At the r2SCAN+rVV10 level, TiPtS3Se (Pm) shows a mean distance between the titanium site and the 8 closest atoms of 2.617 Å.